crystal & symmetry & theory & remark & magnetization M [μ_B/atom] \\
\hline
monoclinic Al$_{3}$Mn$_{4}$Si$_{5}$ & C2, No. 5 & r2SCAN meta-GGA & - & 0.00 \\
SrAlGeO3(BO3) & P-3 & r2SCAN meta-GGA & - & 0.00 \\
tetragonal Al$_{2}$ZnCuCa$_{2}$Sb$_{2}$O$_{12}$ & P4$_{2}$/n, No. 86 & r2SCAN meta-GGA & the magnetic order is undecided & 0.05 \\
cubic zirconium monosilicide & Fm$\bar{3}$m, No. 225 & r2SCAN meta-GGA & - & 0.00 \\
K2Li2Ba4Ag4Po3Te9 & P1 & r²SCAN+rVV10 & - & 0.00 \\
rhombohedral InBiTl$_{2}$Se$_{4}$ & R$\bar{3}$m, No. 166 & r2SCAN meta-GGA & - & 0.00 \\
Li3ScTiV3Co5Ge5 & P1 & r²SCAN+rVV10 & - & 0.00 \\
Ta2AlC MAX phase & P63/mmc & r2SCAN meta-GGA & - & 0.00 \\
orthorhombic GaCd$_{3}$SbSe$_{2}$S & Pmm2, No. 25 & r2SCAN meta-GGA & - & 0.00 \\
tetragonal Sn$_{4}$GaInNa$_{2}$ & I$\bar{4}$2d, No. 122 & r2SCAN meta-GGA & - & 0.00 \\
orthorhombic CuCs$_{2}$P & Cmcm, No. 63 & r2SCAN meta-GGA & - & 0.00 \\
hexagonal NbTaHg$_{2}$H$_{2}$S$_{4}$ & P$\bar{6}$m2, No. 187 & r²SCAN+rVV10 & - & 0.00 \\
orthorhombic CoWB & Pnma, No. 62 & r2SCAN meta-GGA & - & 0.00 \\
rhombohedral NbAl$_{3}$Li$_{4}$O$_{8}$ & R3m, No. 160 & r2SCAN meta-GGA & - & 0.00 \\
DyHS & P63/mmc & r²SCAN+rVV10 & 4f moments left out & 0.00 \\
trigonal BiBa$_{2}$TlAsF$_{5}$ & P3m1, No. 156 & rev-vdW-DF2 & - & 0.00 \\
Cd5Te4S & R3m & r2SCAN meta-GGA & - & 0.00 \\
monoclinic ErLi$_{2}$NaO$_{3}$ & P2$_{1}$/c, No. 14 & r2SCAN meta-GGA & 4f moments left out & 0.00 \\
dry ice (carbon dioxide) & - & HSE06+D3 & - & 0.00 \\
tetragonal PbPtTi$_{6}$ & P$\bar{4}$m2, No. 115 & r2SCAN meta-GGA & the magnetic order is undecided & 0.05 \\
rhombohedral ordered GeTe$_{0.25}$Se$_{0.75}$ & R3m, No. 160 & r²SCAN+rVV10 & - & 0.00 \\
SnGe2Te3 & P3m1 & HSEsol & - & 0.00 \\
monoclinic In$_{3}$AuCs$_{2}$Te$_{6}$ & C2/c, No. 15 & r²SCAN+rVV10 & - & 0.00 \\
hexagonal GaLuO$_{3}$ & P6$_{3}$cm, No. 185 & HSE06 hybrid DFT & - & 0.00 \\